We ran PBE+D3(BJ) on a neutral Mg vacancy in MgO [Fm-3m] (32-atom cell) and found that its total spin moment per cell is 2 μ_B and its maximum local spin moment is 0.216 μ_B.